Cs2SnI6 (space group Fm-3m), +1% uniaxial strain along [001] by PET-OMAD-S (machine-learned potential) (remark: without LO-TO splitting) => top zone-centre optical mode 160 cm^-1